gas-phase reaction La(OSiMe3)3 → La(OSiMe3)2 + OSiMe3; CCSD(T)//PBE0-D3(BJ) (remark: not checked against measurements); bond dissociation enthalpy (BDE) at 298 K: 532.8 kJ mol⁻¹
monoclinic hafnium oxide, defect pair of a Si substitutional on Hf and a Sn substitutional on Hf (Si$_{Hf}$–Sn$_{Hf}$), charge -2, atom: Si with 4 O at 1.63 to 1.71 Å, part of the defect; DFT (r2SCAN); Si Bader charge q (ground state): 3.16 e
near-interface Si_C defect in SiO$_{2}$/4H-SiC(11-20), 3.7 Å into the 4H-SiC from interface 2, at a site bonded to 4 Si, Fermi level at the VBM of 4H-SiC, against Si and graphite; DFT (r2SCAN) (remark: one site in one model; includes a wider rearrangement of the stack; not converged with the cell's size; not checked against measurements); defect formation energy E$_{f}$ for q = +1: 3.35 eV
rutile MgF2 (P42/mnm), interstitial Zn; DD-RSH-CAM (remark: a lower state may be missing; the guest may have taken a host atom's site; this method missed its lab check on levels); zero-phonon line for hole capture in charge state +1: 10.30 eV; lattice relaxation energy for hole capture by the +1 charge state: 3.20 eV; average vibrational quantum for hole capture by a center of charge +1: 49 meV; lower limit on the Huang–Rhys factor for hole capture by a center of charge +1: 64.7; classical nonradiative hole-trapping barrier (defect charge +1 before capture): 3.93 eV; vertical emission energy for radiative hole capture by the +1 state: 7.10 eV
Al-substituted polar orthorhombic HfO$_{2}$ with Al on 6.25% of cation sites and 1.56% of the O sites vacant to compensate it, (111) film, biaxial strain ε = -2%, one quasi-random cation arrangement in a Hf$_{30}$Al$_{2}$O$_{63}$ cell; r2SCAN+rVV10 (remark: the polar phase is strongly distorted); volume/cation: 32.57 Å³; ⟨δ$_{polar}$⟩ of the anions from fluorite sites: 0.183 Å; mean in-plane stress (tensile positive): -4.7 GPa
tetragonal (P42/nmc) Hf0.5Zr0.5O2 with Ti on 12.5% of the cation sites, stress-free, one quasi-random Hf14Zr14Ti4O64 cell; hybrid DFT (HSE06) (remark: not checked against measurements; the tetragonal cell is distorted, and is tetragonal only on average); direction-averaged optical permittivity: 4.66
hydroxylated α-cristobalite SiO$_{2}$(101) (single silanols, 4.9 OH/nm²), C atom (in C8H21HfN2; bonded to 3 H and C; one of 4 alike) of the adsorbed product of the step O-Hf(NEt2)3* → O-HfH(NEt2)2* + EtN=CHMe (earlier: Hf(NEt2)4 binds at O-H and loses NEt2 as HNEt2), at a coverage of 0.61/nm²; r2SCAN on r2SCAN+rVV10 geometries (remark: the product may have lower forms); ground-state q$_{Bader}$(C): -0.01 e; final-state partial charge on C from Bader analysis, including the charge of the core hole: -1.09 e; core-hole-induced increase in the adsorbate's Bader electron count (overestimates CT): 0.09; initial-state ΔBE(C 1s) range across like atoms (max − min): 0.46 eV
glassy Si$_{2}$N$_{2}$O, reaction Si-O + HCl → Si-Cl + H-O of one molecule with one Si-O bond, single site chosen for a low-energy TS and product: bond length 1.63 Å, Si under attack bound to 3 O and 1 N, departing O bound to 2 Si with a bond angle of 120°; transition-state theory on r2SCAN+rVV10 (remark: not checked against measurements; a learned potential made the glass; may be several orders of magnitude too high; the attacked bond doesn't fully break; no tunnelling or back reaction); log10 rate coefficient (s⁻¹, molecule already at the bond, 25 °C): 6.3; log10 per-bond rate (s⁻¹, equilibrated with 1 bar of gas, 25 °C): -1.1
S⁻ + Be channel in DEA to gaseous BeS; ωB97M-V//ωB97X-D3(BJ) (remark: not checked against measurements); thermochemical reaction threshold ΔE(0 K): 1.18 eV
gas-phase dissociation BCl(PH3)⁻ (rearranged) → BCl⁻ + PH3; ωB97M-V//ωB97X-D3(BJ) (remark: not checked against measurements); dissociation energy (T = 0 K): 3.13 eV
Ni2Si (Pnma); RPBE (remark: not checked against measurements); specific Sharvin conductance, (001) plane: 0.577 ×10¹⁵ S/m²; specific Sharvin conductance, (100) plane: 0.647 ×10¹⁵ S/m²; specific Sharvin conductance, (010) plane: 0.607 ×10¹⁵ S/m²; specific Sharvin conductance, (110) plane: 0.637 ×10¹⁵ S/m²; specific Sharvin conductance, (101) plane: 0.645 ×10¹⁵ S/m²; specific Sharvin conductance, (011) plane: 0.604 ×10¹⁵ S/m²
interstitial O in a stack of monoclinic HfO2(001) between TaN(001) electrodes, 7.5 Å from the electrode's outer plane at interface 1, in the monoclinic HfO2, 7.5×10¹³ per cm²; hybrid DFT (HSE06) (remark: one site in one model; the defect moves or rebonds away from this site); charge state q(E$_{F}$ = E$_{F}$,electrode): 0.00 e; defect-induced gain in Bader electrons of the electrode: 0.02; minimum bond length at the O atom (O–Hf bond): 2.05 Å; Bader partial charge of O: -1.38 e
SiF$_{2}$N(CH$_{3}$)$_{2}$* on Si-terminated t-WSi$_{2}$(112); rev-vdW-DF2 (remark: this method missed its lab check); formation energy referenced to gas-phase CH$_{4}$, NH$_{3}$, SiH$_{4}$, HF and H$_{2}$: -2.82 eV
electron-induced fragmentation of gas-phase CuF into F⁺, a neutral copper atom and 2 outgoing electrons; r2SCAN-D4//ωB97X-D3(BJ) (remark: not checked against measurements); thermochemical reaction threshold ΔE(0 K): 21.71 eV
Ti(CH3CH(CH3)O)4 adsorbed on Al-terminated γ-TiAl(110); rev-vdW-DF2 (remark: this method missed its lab check); E$_{ads}$ (negative if bound): -3.28 eV; ΔE$_{form}$ (ref. Ti(s), CH$_{4}$(g), H$_{2}$O(g), H$_{2}$(g)): 0.96 eV
gas-phase adduct of RuCl2(CO)3 with Si2H6 preceding the silylation step that forms Ru(SiH3)Cl(CO)3 and SiH3Cl, singlet; ωB97X-D3(BJ); Ru-Cl bond length (bond that breaks during the reaction): 2.38 Å; Mayer bond order of the reaction's scissile Ru–Cl bond: 0.84; interatomic distance for the Si–Si bond that undergoes cleavage: 2.32 Å; breaking Si–Si bond order from Mayer analysis: 0.94; ruthenium–silicon distance for the bond that the reaction forms: 2.84 Å; Ru-Si MBO (bond formed on reaction): 0.25
Ce-substituted HfO$_{2}$ (monoclinic, P21/c) with a Ce cation fraction of 6.25%, -3% biaxial strain relative to the polar phase's (001) plane, lowest-energy orientation for this phase, one Hf$_{30}$Ce$_{2}$O$_{64}$ SQS cell; r2SCAN+rVV10 (remark: not checked against measurements); mean static relative permittivity at constant strain: 17.2; static permittivity normal to the film at fixed strain, with its long axis along the film's normal and its twofold axis in the film's plane: 15.2; direction-averaged optical permittivity: 4.75; lowest eigenvalue of the clamped static dielectric tensor: 14.8; intermediate principal component of the static permittivity tensor (clamped): 17.9; maximum principal static dielectric constant, strain-clamped: 19.0
dissociation of [Al(C$_{4}$H$_{4}$O$_{6}$)(H$_{2}$O)$_{4}$]⁺ into [Al(C$_{4}$H$_{3}$O$_{6}$)(H$_{2}$O)$_{3}$], H$_{2}$O and H⁺ in water, ligand, in any protonation state: L-tartrate; PBE0-D3(BJ)/SMD//B3LYP-D4 with no outer waters and a literature proton hydration energy (remark: the same calculation in ωB97M-V/SMD missed its lab check; the method's mean absolute error on like measurements is 4.1 log units); pK_a at 25 °C: 1.7
free-standing (001) slab of polar orthorhombic (Pca21) ZrO$_{2}$ with 6 cation layers, polar c direction, each 53 Å² 1×2 cell carrying 2 OH⁻ on its positive polar surface and as many H⁺ on its negative one, with 1 Si in place of Zr in the outermost cation plane on the positive side; r2SCAN on r2SCAN+rVV10 geometries (remark: not checked against measurements; sensitive to the arrangement of H); change in E$_{vac}$(positive polar face) − E$_{vac}$(negative polar face) due to doping: -0.04 eV
the gas-phase ion-pair formation e⁻ + ZrF2(NMe2) → ZrF(NMe2)⁺ + F⁻ + e⁻; B2GP-PLYP-D3(BJ)//ωB97X-D3(BJ) (remark: not checked against measurements); thermochemical reaction threshold ΔE(0 K): 9.70 eV
amorphous InGaZnO4 of low density (4.75 g/cm³), O atom (bonded to 2 In and 2 Zn; 3.02 Å from the defect) at an O vacancy holding one H (charge +1; as H on metal; the missing O was bonded to 2 In, 1 Ga and 1 Zn; nearest metals Ga at 2.0 Å, In at 2.0 Å, In at 2.5 Å, Zn at 2.8 Å and Zn at 3.5 Å); DFT (r2SCAN) (remark: such values missed their lab check; a learned potential made the glass); electric quadrupole coupling constant C_Q of the O-17 nucleus: -2.09 MHz; EFG asymmetry parameter η: 0.53
the reaction Ru(cyclo[CH2CHCHCHCHCH])(CO)3* → Ru(CO)3* + cyclo[CH2CHCHCHCHCH]* on Ru(0001); harmonic transition-state theory on r2SCAN+rVV10//rev-vdW-DF2 (remark: the same calculation in rev-vdW-DF2 missed its lab check on barriers; the saddle is mainly another motion than the bond's breaking); log10(k$_{1}$/s⁻¹), forward step, T = 200 °C: 11.7; log10(k$_{1}$/s⁻¹), forward step, T = 300 °C: 12.0; log10(k$_{1}$/s⁻¹), forward step, T = 400 °C: 12.2; log10(k$_{rev}$/s⁻¹) at 300 °C, per site at unit coverages: 2.7
gas-phase reaction P(NEtMe)3 → P(NHMe)(NEtMe)2 + C2H4; r2SCAN-D4//PBE0-D3(BJ) (remark: not checked against measurements); reaction enthalpy at 298 K: 80.2 kJ mol⁻¹
AlMe2Cl adsorbed on fluorinated wurtzite ZnO(10-10), with 11.9 F per nm², molecular adsorbate, areal density 0.75 nm⁻²; r2SCAN+rVV10 (remark: the surface is metastable, as it has a lower form; at best metastable, as a reacted form is lower in r2SCAN+rVV10; a bond of the surface opens); net atoms-in-molecules (Bader) charge on the adsorbate: 0.22 e; ΔE$_{vac}$ on adsorption: -0.31 eV